Simulation summary

| compound | space group | case | theory | remark | result | measured |
|---|---|---|---|---|---|---|
| YAgTe2 (yttrium silver telluride) | #12 | - | LDA | - | hole effective mass mh* harmonically averaged over directions 0.251 m₀ | - |
| Hf3Mn2Pd intermetallic | #123 | (110) plane strained biaxially by +2%, remaining dimensions unchanged | r2SCAN | - | calculated band gap Eg 0.00 eV | - |
| C2HgN2Se2 | P21/c | - | r2SCAN+D3(BJ) | - | mean atomic volume 21.2 Å3/atom | - |
| chalcopyrite cadmium germanium arsenide | - | +0.75% biaxial strain parallel to (110) | r2SCAN | - | energy relative to the unstrained structure 0.958 meV/atom; mean in-plane stress σ∥ (positive = tensile) 0.846 GPa | - |
| In4P2BiSb | Pm | Pm order with 50% unlike pairs | PBEsol | - | ΔHf -0.04 eV per atom | - |
| Ge2PbSSe2 | #44 | - | CHGNet 0.3.0 (machine-learned potential) | - | mean atomic volume 25.7 Å3/atom | - |
| Co2Ag2Cu3 intermetallic | #160 | at 9 gigapascals | PBEsol | - | ΔV/V -4.898 % | - |
| Pt5CuSi (platinum copper silicide) | #123 | - | r2SCAN+SOC | - | mean atomic volume 14.9 Å3/atom | - |
| AsInS | #12 | - | HSE06+D3(BJ) | - | ΔHf -0.40 eV per atom | - |
| Hg3Sn2Se5 (mercury tin selenide) | #139 | - | LDA | doubtful: it includes the strain energy of another functional's geometry | ΔHf -0.32 eV per atom | - |
| Ge4Si3Sn3 | #44 | - | r2SCAN | - | mean atomic volume 25.4 Å3/atom | - |
| CrIr2Te4 | C2/m | - | PET-OMat-S (machine-learned potential) | without LO-TO splitting | highest Γ-point phonon frequency 206 1/cm | - |
| STaTe3Zr | #156 | +3% biaxial strain parallel to (0001) | rVV10 | - | mean atomic volume 28.4 Å3/atom | - |
| 4H-tin disulfide | - | ε_[11-20] = -1%, uniaxial | DD-r2SCANH | - | calculated Eg^dir 2.808 eV; median photon energy hν for optical transitions 6.917 eV | unstrained SnS2 (CdI2 type, P-3m1): smallest direct gap 2.88 eV (single crystal, forbidden direct transitions, optical absorption) |
| CdHgSSe | P3m1 | -2.4% biaxial strain in the (0001) plane, other dimensions held | r2SCAN | - | average nearest-neighbour interatomic distance 2.549 Å; smallest first-neighbour distance of sulfur 2.522 Å; maximum first-shell bond length around sulfur 2.530 Å | - |
| Mo5Ru2 intermetallic | #12 | - | optB88-vdW | doubtful: it includes the strain energy of another functional's geometry | ΔHf 0.19 eV per atom | - |